Crystal  Case  Theory  Remark  Initial-state O 1s binding-energy shift (relative to its element's mean in the defect-free film) [eV]  Initial-state O 1s binding-energy shift (relative to the same atom without the defect) [eV]
InGaZnO4 (amorphous, low density, 5.53 g/cm³)  O atom (bonded to 1 In, 1 Ga and 1 Zn; 2.71 Å from the defect) at an O vacancy holding one H (charge +1; as H on metal; the missing O was bonded to 1 In, 1 Ga and 2 Zn; nearest metals Ga at 1.9 Å, Zn at 2.0 Å, In at 2.3 Å, Zn at 2.6 Å and Ga at 3.5 Å)  r2SCAN meta-GGA  not checked against measurements; a learned potential made the glass; without the cell's charged background, about 0.2 eV higher per unit of positive charge; with the core hole its sign may differ  0.27  0.51